Calculated properties

Within the relaxation of a second structure type (r2SCAN+rVV10), SnHgAs2 in R-3m, no. 166 is found to have a theoretical change of the functional's gap to the chalcopyrite form of 0.00 eV and a change of volume to the chalcopyrite form of 24.2 %. NaNbN2 in R-3m was studied in the relaxation of a second structure type (r2SCAN), where its theoretical change of the functional's gap to the chalcopyrite form equals 1.46 eV and its change of volume to the chalcopyrite form equals 30.9 %. Within the relaxation of a second structure type (r2SCAN), PaRbN2 in R-3m, no. 166 is found to have a theoretical change of the functional's gap to the chalcopyrite form of -1.55 eV and a change of volume to the chalcopyrite form of 22.9 %.